formula, symmetry, functional, optical absorption per unit volume of a small spherical particle in water between 400 and 700 nm [μm²/μm³], optical absorption per unit volume of a small spherical particle in water between 700 and 1350 nm [μm²/μm³]
W2Ru3Ir3, Pm, r²SCAN, 5.7, 3.0
Ta2VSb, "Ama2, orthorhombic", r²SCAN, 11, 3.7